DFT results

According to DFT-r2SCAN, YNi₂P₂ (space group I4/mmm) has a density of 6.40 g/cc, a decomposition energy ΔE_d (compound minus competing phases) of -9 meV/atom, a cohesive energy per atom of 5.13 eV per atom and a density of states at the Fermi level of 0.30 per eV per atom.